DFT results

| Compound | Space group | System | Functional | Result |
|---|---|---|---|---|
| MgVI4 | No. 10 | atomically thin sheet, layer count 2 | DFT-r2SCAN | electron affinity 3.18 eV |
| CoNi3Cu4 | Cmm2 | neutral Co vacancy, 32-atom cell, from the pure elements | PET-OMat-S (machine-learned potential) | formation energy 0.91 eV |